DFT-PBEsol gives a neutral Li self-interstitial (Li_{i}) in LiZnPS4 (lithium zinc thiophosphate) [I-4, No. 82] (35-atom cell, from the pure elements) a defect formation energy of -0.32 eV.

SevenNet-l3i5 (machine-learned potential) gives a neutral S vacancy defect (Vac_{S}) (site 4 of 6) in CdZn5S6 [P3m1, No. 156] (36-atom cell, from the pure elements) a defect formation energy of 3.79 eV.